orthorhombic strontium zincate in No. 62 (T = 600 K) was studied in DFT (r2SCAN), where its frequency below which phonons contribute 50% of κL equals 68 cm-1 and its frequency below which phonons contribute 90% of κL equals 207 cm-1.
hexagonal dilithium peroxide in No. 189 was studied in DFT (r2SCAN), where its powder SHG coefficient equals 0.27 pm/V, its maximum SHG coefficient d for parallel pump and harmonic polarizations equals 0.39 pm/V and its nonlinear optical Miller delta δM equals 0.051 pm/V.